compound	system	functional	remark	¹⁷O quadrupolar coupling constant C_Q [MHz]
low-density a-InGaZnO₄ (ρ = 5.24 g/cm³)	O atom (bonded to 2 In and 1 Ga at 1.83 to 2.19 Å), pristine structure from quench run 1	HSE06 on r²SCAN geometries	such values missed their lab check; a learned potential made the glass	5.28